Computed values

| Formula | Space group | Theory | Spectral extent of optical hyperbolicity [eV] | Interband ε2 averaged over 800–2500 nm |
|---|---|---|---|---|
| orthorhombic Ni3As2 | Ibam | r²SCAN | 0.00 | 44 |